Calculated properties

* La2N3NbO3Ti (space group No. 6), gap: HSE06, wavelength: 633, height: 127: r²SCAN with the gap of HSE06, with independent particles maximum principal index of refraction at λ = 633 nm 3.04
* Be3MgTe8Zn4 (space group No. 81): r²SCAN with the gap of HSE06, with independent particles maximum principal index of refraction at λ = 633 nm 2.80
* AgBaFSe (space group No. 129): r²SCAN with the gap of HSE06, with independent particles maximum principal index of refraction at λ = 633 nm 2.45
* BaLaN3Nb2O3 (space group No. 26): r²SCAN with the gap of HSE06, with independent particles maximum principal index of refraction at λ = 633 nm 2.80